Computed values

optB88-vdW//rev-vdW-DF2 gives CHCC* on Co/Si-terminated CoSi(100) (remark: the same calculation in rev-vdW-DF2 missed its lab check) a formation energy ΔEf with respect to gaseous CH4 and H2 of 4.75 eV.
PBEsol on HSE06 geometries predicts that Si-site P (P_Si) in hafnon (hafnium(IV) silicate) (charge 0, spin 1/2, about C2 symmetry, nucleus: Hf with 8 O at 2.11 to 2.30 Å, 3.01 Å from the atom with the most spin, mean of 2 alike) (remark: this charge is never the stable one; the isotropic part lacks core polarization) has a ¹⁷⁷Hf Fermi contact hyperfine interaction of -2.38 MHz and an axial part (A∥ − A_iso)/2 of the ¹⁷⁷Hf hyperfine tensor of 0.58 MHz.
r2SCAN+rVV10 with HSE06 band edges predicts that In-site Re (Re_In) in zinc-blende indium monophosphide (remark: such peaks were too low in GaN) has a photoluminescence peak energy for radiative recombination of a conduction-band electron with the defect in charge state +1 of 0.74 eV.
PBE0-D3(BJ) predicts that the gas-phase reaction YCp2I → YCp2 + I (remark: not checked against measurements) has a bond-breaking enthalpy at 298 K of 398.3 kJ mol⁻¹ and a ΔrS(298 K, 1 bar) of 133 J/(mol K).